DFT results

Task: estimate the PBEsol result for KLa2NbO6 (space group C2/m) (+3% biaxial strain in the (010) plane).
Answer: calculated minimum direct band gap 3.692 eV

Q: What does r²SCAN give for CaY3Pt4Zn2 (space group #5)?
A: The formation enthalpy is -1.1 eV atom⁻¹.

Task: estimate the PBEsol result for MgLiAgTiSe4 (space group #82).
Answer: harmonic average of the effective mass of holes over crystal directions 1.126 m0, polycrystalline shear modulus in the Voigt-Reuss-Hill approximation 9.71 GPa, VRH-averaged elastic modulus E 27.05 GPa, C11 53.29 GPa, C12 36.51 GPa and C13 36.99 GPa

Q: What does PET-MAD-S 1.6 (machine-learned potential) give for SrAg2GaSn (space group #44)?
A: The incompressibility is 56 GPa.

Q: What does MACE-MPA-0 (machine-learned potential) give for MnMg3Se4 (space group P-42m)?
A: The formation enthalpy is -1.1 eV atom⁻¹.

Q: What does HSE06 give for Ca2SnO4 (space group I4/mmm)?
A: The calculated band gap is 4.6 eV.
In the lab, Ca2SnO4 (Pbam) shows a band gap of 5.05 eV.

Q: What does r²SCAN give for YTlPbI6 (space group #149) (remark: without LO-TO splitting)?
A: The highest optical phonon frequency at Γ is 155 cm⁻¹.

Task: estimate the PBEsol result for Nb2Ru3In (space group #123).
Answer: average volume per atom 16 Å^3/atom